Calculated properties

| Crystal | Symmetry | Case | Theory | Remark | Result |
|---|---|---|---|---|---|
| 3C-SiC | F-43m | Al on Si's site, charge -1 | GGA-PBEsol | - | diagonal element of the isotropic on-site force-constant matrix of Al 19.2 eV/Å² |
| AlSb | F-43m | - | r²SCAN | - | diagonal element of the isotropic on-site force-constant matrix of Al 8.2 eV/Å² |
| beta-Si<sub>3</sub>N<sub>4</sub> | - | Al<sub>i</sub> defect, net charge +3 e | HSE | - | minimum principal value of the onsite force-constant tensor Φ<sub>ii</sub> of the aluminum atom 5.0 eV/Å²; on-site force constant of Al along the intermediate principal axis 7.0 eV/Å²; maximum principal value of the onsite force-constant tensor Φ<sub>ii</sub> of the aluminum atom 7.0 eV/Å² |
| B1 MgO | - | Al<sub>i</sub> defect, net charge +3 e | GGA-PBEsol | - | diagonal element of the isotropic on-site force-constant matrix of Al 38.8 eV/Å² |
| wurtzite AlN | - | - | HSE | - | minimum principal value of the onsite force-constant tensor Φ<sub>ii</sub> of the aluminum atom 20.6 eV/Å²; on-site force constant of Al along the intermediate principal axis 22.8 eV/Å²; maximum principal value of the onsite force-constant tensor Φ<sub>ii</sub> of the aluminum atom 22.8 eV/Å² |
| diamond cubic Si | Fd-3m | Al<sub>i</sub> defect, net charge +1 e | HSE | from a small supercell, whose images affect the defect strongly | diagonal element of the isotropic on-site force-constant matrix of Al 8.1 eV/Å² |
| tetragonal rutile SnO<sub>2</sub> | - | Al<sub>Sn</sub> defect, net charge -1 e | HSE | - | minimum principal value of the onsite force-constant tensor Φ<sub>ii</sub> of the aluminum atom 10.4 eV/Å²; on-site force constant of Al along the intermediate principal axis 12.4 eV/Å²; maximum principal value of the onsite force-constant tensor Φ<sub>ii</sub> of the aluminum atom 17.8 eV/Å² |
| C | Fd-3m | Al on C's site, charge +1, 2 unpaired electrons | r²SCAN | rough, as its spin state depends on the k-points; sensitive to a small gap between the defect's levels | minimum principal value of the onsite force-constant tensor Φ<sub>ii</sub> of the aluminum atom 29.9 eV/Å²; on-site force constant of Al along the intermediate principal axis 29.9 eV/Å²; maximum principal value of the onsite force-constant tensor Φ<sub>ii</sub> of the aluminum atom 42.1 eV/Å² |